Computed values

Ru(10-11) with adsorbed CH3C(O)2CHC(C)O
functional: optB88-vdW//rev-vdW-DF2
remark: the same calculation in rev-vdW-DF2 missed its lab check
reaction energy to form it from the gases CH4, H2O and H2: 4.33 eV

nitrogen substituting for oxygen in amorphous InGaZnO4 with a low density of 5.24 g/cm³, relative to half a molecule each of N2 and O2, electron chemical potential at the CBM, O site with original nearest neighbours Ga at 1.86, 1.88 Å and Zn at 2.04 Å
functional: DD-PBE0
remark: a learned potential made the glass; not checked against measurements, and a related check on crystals missed; a single hole may be bound too weakly; one site in one model
energy required to form the defect in charge state 0: 4.35 eV

Mo(111) with adsorbed MoO(OH)I2
functional: r2SCAN+rVV10//rev-vdW-DF2
remark: the same calculation in rev-vdW-DF2 missed its lab check
E_f (vs. Mo(s), HI(g), H2O(g), H2(g)): -8.46 eV